Computed values

Within PBEsol on HSE06 geometries, the F–C complex (F_O–C_O) in ferroelectric orthorhombic hafnium oxide (charge 0, spin 1/2, on the O site with 3 Hf at a mean 2.10 Å and the O site with 4 Hf at a mean 2.18 Å, about C1 symmetry, nucleus: O with 4 Hf at 2.14 to 2.25 Å, 2.53 Å from the atom with the most spin) (remark: this charge is never the stable one; the electron may be partly the host's own; the sign means little, as η is near 1) is found to have a quadrupole coupling eQVzz/h of ¹⁷O of 1.10 MHz.
Within r2SCAN on HSE06 geometries, N on O's site next to Y on Zr's site in monoclinic ZrO2 (P21/c) (charge +1, spin 1/2, on the O site with 3 Zr at a mean 2.09 Å, about C1 symmetry, nucleus: O with 3 Zr at 2.07 to 2.12 Å, 2.71 Å from the atom with the most spin) is found to have a quadrupole coupling eQVzz/h of ¹⁷O of -0.85 MHz and a net spin on the atom (in its Voronoi cell) of 0.030 electrons.